Calculated properties

r2SCAN+rVV10 gives SrTiO₃ crystallized in a perovskite lattice (strained (001) film, lattice-matched in plane to CaRuO₃, I4cm structure) (remark: not checked against measurements) a share of O in the valence band edge of 0.97 and a share of Ti in the conduction band edge of 0.95. rev-vdW-DF2 gives CH2CHC adsorbed on Ni/Si-terminated NiSi(010) (axes b < a < c) (remark: this method missed its lab check) a formation energy (against CH4(g) and H2(g)) of 2.44 eV. HSE06 hybrid DFT gives Al on Si's site next to a vacancy of Si in diamond cubic Si [Fd-3m] (charge -1, spin 1, about D3d symmetry, nucleus: Si with 3 Si at 2.35 to 2.41 Å and 1 Al at 2.76 Å, with the most spin, mean of 6 alike) (remark: the ground state is unsure) a net spin on the atom (in its Voronoi cell) of 0.184 electrons, a net s spin on the atom (in its PAW sphere) of 0.021 electrons and a net p spin on the atom (in its PAW sphere) of 0.067 electrons. r2SCAN meta-GGA predicts that δ-Ni₅Ga₃ (at the r2SCAN equilibrium geometry, lattice constants ordered c < a < b) has a product ρλ of resistivity and mean free path (constant mean free path, along a) of 11.1 ×10⁻¹⁶ Ω m², a product ρλ of resistivity and mean free path (constant mean free path, along b) of 16.5 ×10⁻¹⁶ Ω m², a product ρλ of resistivity and mean free path (constant mean free path, along c) of 12.5 ×10⁻¹⁶ Ω m² and a product ρλ of resistivity and mean free path (constant mean free path, from the conductivity's mean over directions) of 13.0 ×10⁻¹⁶ Ω m². ωB97X-D3(BJ) predicts that gaseous TaCl4(NEtMe) (name: tetrachloro(ethylmethylamido)tantalum) has a Hirshfeld charge on the Ta atom of 0.63 e, a least positive Hirshfeld charge on one Cl atom of -0.19 e, a most positive Hirshfeld charge on one Cl atom of -0.17 e and a Hirshfeld charge on the ethylmethylamido ligand of 0.09 e. r2SCAN+rVV10 predicts that the ligand transfer F* + AlCl(CH3)2 → Cl* + AlF(CH3)2, which hands Cl to a top Zr atom (originally bonded to 5 F and 3 O) on F-terminated m-ZrO₂(-111) (18.0 F nm⁻²) (in-plane supercell area: 1.33 nm2) (remark: this method missed its lab check on barriers; a higher saddle may lie on the way; other bonds change too; the barrier may be largely the molecule's release from another site; the product has a lower form; the starting site has a lower form; the surface is metastable, as it has a lower form) has an overall barrier (largest rise from any state to a later one, desorption included) of 2.44 eV. r2SCAN meta-GGA gives a TiSi₂(111) slab [Fddd, no. 70] (C54 structure, b < a < c setting, 18.6 Å thick slab, relaxed (1×1) surface cell, cleaved at an interlayer spacing of 0.28 Å, both surfaces Si-terminated, Ti atom 1.72 Å below the topmost atom) an outward displacement from the bulk site of 0.15 Å, a lateral displacement from the bulk site of 0.03 Å, a Bader charge of 1.26 e and a shortest Ti-Si distance of 2.593 Å. CCSD(T)//ωB97X-D3(BJ) predicts that the gas-phase dissociative electron attachment e⁻ + HfF3(NMe2) → HfF2(NMe2)⁻ + F (remark: not checked against measurements) has a thermochemical threshold energy at 0 K of 6.03 eV.